{"compound": "tetragonal BeS3 (beryllium sulfide)", "space_group": "P-421m, tetragonal", "method": "DFT (PBEsol)", "remark": "without LO-TO splitting", "highest phonon wavenumber at q = 0 (without LO–TO splitting) [cm⁻¹]": 470}
{"compound": "zinc-blende aluminum nitride", "system": "-1.6% (110) biaxial strain", "method": "PBE+D3(BJ)", "direction-averaged optical dielectric constant": 4.542, "isotropically averaged refractive index n(λ → ∞)": 2.131, "expt.": "unstrained AlN (wurtzite, P63mc): refractive index = 2.15 (300 K, infrared); unstrained AlN (zinc blende, F-43m): electronic permittivity = 4.2"}